TaMo₂C₃ in #187 was studied in DFT (PBE), where its average DOS within approximately ±0.4 eV of the Fermi level equals 0.402 states/eV per atom.
Within DFT (PBEsol), neutral Cu in an interstitial position (Cuᵢ) in WMoS₄ in #51 (24-atom cell, μi = μi(pure element)) (remark: doubtful: it includes the strain energy of another functional's geometry) is found to have an E_form of 1.51 eV.